CoNi5(101) [P4/mmm] (11.9 Å film) was studied in BLYP, where its net spin moment equals 0.81 μB/atom. LaScTi2O6 [R3] was studied in r2SCAN+rVV10, where its net spin moment equals 0.20 μB/atom. Within hybrid DFT (HSE06), Rb2CoF4 [I4/mmm] is found to have a net spin moment of 0.43 μB/atom. Within DFT (r2SCAN), the (111) surface of CoPt3 [Pm-3m] (4.4 Å film) (remark: doubtful) is found to have a net spin moment of 0.82 μB/atom. Within DFT (LDA), a slab cut parallel to the (001) plane of VFe2Pt2 (about 8 Å thick ({110} on the underlying tetragonal axes), with Ir for the outermost Pt) (remark: doubtful) is found to have a net spin moment of 0.88 μB/atom. Ru2RhCo3(11-20) [P3m1] (7.9 Å film) was studied in hybrid DFT (HSE06), where its net spin moment equals 1.26 μB/atom. Within r2SCAN+rVV10, RuRhCoNi2 [Cm] is found to have a net spin moment of 1.06 μB/atom. orthorhombic barium vanadium sulfide(110) (17.2 Å film) was studied in DFT-PBEsol, where its net spin moment equals 0.09 μB/atom.